First-principles data

Q: What does DFT-HSE06 give for the (010) FrSeO2F surface (P2_1/m) (16.5-Å-thick slab)?
A: The EA is 2.2 eV.

Q: What does WC give for the (010) Al2Si2O7 surface (C2/m) (12.2-Å-thick slab)?
A: The EA is 2.8 eV.

Task: estimate the DFT-PBEsol result for the (001) dibarium silicide surface (Pnma) (10.0-Å-thick slab).
Answer: EA 2.0 eV

Q: What does r2SCAN+D3(BJ)-ATM give for a two-dimensional crystal of Hf2Pt2S3Se5 (remark: doubtful)?
A: The EA is 5.0 eV.

Task: estimate the DFT-r2SCAN result for the (11-20) CaZnSbH surface (R-3m) (10.8-Å-thick slab).
Answer: EA 3.2 eV

Q: What does DFT-PBEsol give for the (010) LiC2HO2 surface (P-1) (4.7-Å-thick slab)?
A: The EA is 3.4 eV.

Task: estimate the N12 result for the (11-20) surface of TlGeSbBr6 (P312) (3.6 Å film).
Answer: EA 4.0 eV

Q: What does r2SCAN+D3(BJ)-ATM give for the (11-20) ZnAlPS surface (R3m) (9.6-Å-thick slab)?
A: The EA is 3.9 eV.

Task: estimate the DFT-PBEsol result for the (100) Ga3Al2P3Sb2 surface (Imm2) (8.1-Å-thick slab).
Answer: EA 4.2 eV

Task: estimate the r2SCAN+D3(BJ)-ATM result for V_Cu⁰ in a sheet of copper(III) fluoride (supercell size: 32 atoms).
Answer: EA 9.2 eV

Q: What does DFT-r2SCAN give for the (010) HgZn4S3Te2 surface (Cm) (6.1-Å-thick slab)?
A: The EA is 3.7 eV.

Q: What does HSEsol+SOC give for Ga_In (site 1 of 4) in a sheet of In4Se3S (with 12.5% gallium)?
A: The EA is 4.3 eV.

Task: estimate the r2SCAN+D3(BJ)-ATM result for the (010) surface of Al2O3 (C2/c) (11.5 Å film).
Answer: EA 3.1 eV
When Al2O3 (phase not stated) is measured, the electron affinity is 1.35 eV.

Task: estimate the HSEsol result for the (010) InAl3AsSb3 surface (Cm) (10.8-Å-thick slab).
Answer: EA 4.2 eV

Task: estimate the DFT (LDA) result for the (010) barium magnesium fluoride surface (Cmc2_1) (21.9-Å-thick slab).
Answer: EA 1.8 eV

Q: What does r2SCAN+rVV10 give for the (11-20) Ga2NAs surface (R3m) (7.2-Å-thick slab)?
A: The EA is 4.4 eV.